First-principles data

amorphous InGaZnO4, 12 non-hydroxyl O atoms (those within 4 Å of the defect) at interstitial H (charge +1; as a hydroxyl; nearest metals Ga at 2.4 Å, Ga at 2.5 Å, In at 2.5 Å, In at 2.6 Å and Zn at 3.3 Å) / r²SCAN (remark: not checked against measurements; a learned potential made the glass; without the cell's charged background, about 0.2 eV higher per unit of positive charge) / mean O 1s binding energy shift in the initial-state approximation, relative to the same atoms without the defect: 0.15 eV